{"compound": "CsKPb2Br6", "space_group": "Amm2, #38", "method": "PET-MAD-S 1.6 (machine-learned potential)", "remark": "doubtful: the cell and its end members may not have kept one structure", "formation energy referenced to the Amm2 phases of CsPbBr3 and KPbBr3 [meV per atom]": 4.048}